DFT results

Mg₄CdS₅ in I4̄m2
functional: r2SCAN meta-GGA
remark: doubtful
hole effective mass (harmonic mean over directions): 0.855 mₑ

LiYS₂ in P3̄m1
functional: DFT (PBEsol)
hole effective mass (harmonic mean over directions): 0.532 mₑ
modulus of rigidity (Hill average): 28.12 GPa
VRH Young's modulus: 70.51 GPa
elastic tensor component C11: 119.1 GPa
elastic tensor component C12: 34.66 GPa

LuBi₃O₄Br₄ in I4mm
functional: r²SCAN+D3(BJ)
hole effective mass (harmonic mean over directions): 1.156 mₑ
maximum zone-centre phonon frequency ω_max of the modelled cell: 548.3 1/cm
mixing energy relative to LuOBr and BiOBr in the P4/nmm structure: 11.75 meV atom⁻¹

CaAlAsO in P6₃mc
functional: r2SCAN meta-GGA
hole effective mass (harmonic mean over directions): 0.347 mₑ